## B-Nb₂O₅, C on the O site (CO), on the 8f site with 2 Nb neighbours at a mean 1.94 Å
HSE06 hybrid DFT results
remark: this charge state isn't settled
distance from the C atom to its nearest neighbour, Nb (charge -2): 1.84 Å
displacement of the C atom from the lattice site (charge -2): 0.36 Å